Within DFT (r2SCAN), monoclinic MgAg2SiSSe3 (space group Cm) is found to have a calculated bandgap energy of 1.36 eV.
rhombohedral Sr8SnPbO12 (space group R-3) was studied in hybrid DFT (HSE06), where its calculated bandgap energy equals 3.75 eV.
orthorhombic TiSi3O8 (space group Immm) was studied in QSGW, where its calculated bandgap energy equals 5.11 eV.
Within HSEsol, tetragonal Co8LiZn3Ge4 (space group I4/mmm) is found to have a calculated bandgap energy of 0.00 eV.